Task: estimate the ωB97X-D3(BJ) result for the Rh(CH₂CHCH₂)(CO)₂ + PH₃ → Rh(PH₂)(CO)₂ + CH₃CHCH₂ TS (protolysis, gas phase) (S = 0 pathway, step 2 of 2).
Answer: Rh-C internuclear distance for the bond broken in going from reactants to products 2.13 Å, Mayer bond order of the Rh–C bond broken in the reaction 1.58, H-P internuclear distance for the bond broken in going from reactants to products 2.71 Å, Mayer bond order of the H–P bond broken in the reaction 0.03, d(Rh–P) for the bond formed by the reaction 2.40 Å and Rh-P Mayer bond order (bond formed by the reaction) 0.91

Q: What does ωB97X-D3(BJ) give for the transition state of the gas-phase silylation Rh(CH2CHCH2)3 + Si2Cl6 → Rh(CH2CHCH2)2(SiCl3) + SiCl3CH2CHCH2 (singlet path)?
A: The distance between the Rh and C atoms of the bond being broken is 2.40 Å, the MBO of the breaking Rh–C bond is 0.71, the Si–Si distance of the bond being broken is 2.88 Å, the Si-Si Mayer bond order (breaking bond) is 0.48, the incipient Rh–Si bond distance is 3.62 Å and the Rh–Si Mayer bond order (forming bond) is 0.07.